Computed values

| Crystal | Space group | Method | Remark | Result |
|---|---|---|---|---|
| Cu7Al | Fm-3m | r2SCAN+D3(BJ)-ATM | - | cell volume per atom 11.6 A^3/atom |
| trigonal Cs3Ta2BiO9 | P-3m1 | MACE-MPA-0 (machine-learned potential) | - | GH 57.08 GPa; Hill Young's modulus EH 125.8 GPa; elastic stiffness c11 130.9 GPa; elastic stiffness c12 13.91 GPa; elastic stiffness c13 11.36 GPa; elastic stiffness c33 138.7 GPa |
| CsAlBiH | P3m1 | SG4 | without LO-TO splitting | ω_max(Γ) 1592 cm^-1 |
| W4CuAl5 | P4/mmm | PET-OMat-S (machine-learned potential) | - | cell volume per atom 15.3 A^3/atom |